{"formula": "Ti4Pt3PdSi8", "sg": "Pm", "xc": "PET-OMat-S (machine-learned potential)", "remark": "without LO-TO splitting", "top zone-centre optical mode [cm^-1]": 442}
{"formula": "Nb3TaSe8", "sg": "C2/m", "case": "pressurized to 5 GPa", "xc": "LDA", "DOS within ~0.4 eV of E_F [states/eV per atom]": 0.668}